Simulation summary

At the HSE06 hybrid DFT level, the F interstitial (Fᵢ) in Dy₂O₃ [No. 206] shows a shortest F–Dy bond length, q = +1 of 2.33 Å.